Calculated properties

crystal	system	functional	remark	shortest Ru(adsorbate)-Ti(surface) bond length [angstrom]	shortest C(adsorbate)-Ti(surface) bond length [angstrom]	shortest H(adsorbate)-Ti(surface) bond length [angstrom]	largest Δd(Ru-C) on adsorption [angstrom]	largest Δd(C-C) on adsorption [angstrom]	largest Δd(C-H) on adsorption [angstrom]
Cp2Ru on a clean Ti(0001) surface	non-dissociative adsorption, θ = 0.84 nm⁻²	r2SCAN+rVV10	partly dissociated, with a bond stretched by over 18%; may include a change of the slab's magnetic state; the slab's magnetism is unchecked; the slab's magnetism is probably much exaggerated; at best metastable, as a reacted form is lower in r2SCAN+rVV10	2.52	2.10	2.01	1.060	0.155	0.073